{"compound": "rhombohedral SrAl2Sb2O7", "space_group": "R32", "method": "an optimally tuned hybrid (PBE-based, with a spin-orbit correction)", "computed direct–fundamental bandgap difference (optimally tuned hybrid functional) [eV]": 0.37}
{"compound": "OsAl2", "space_group": "I4/mmm", "method": "an optimally tuned hybrid (PBE-based, with a spin-orbit correction)", "computed direct–fundamental bandgap difference (optimally tuned hybrid functional) [eV]": 0.95}
{"compound": "chalcopyrite MgSnAs2", "space_group": "I-42d", "method": "an optimally tuned hybrid (PBE-based, with a spin-orbit correction)", "computed direct–fundamental bandgap difference (optimally tuned hybrid functional) [eV]": 0.00}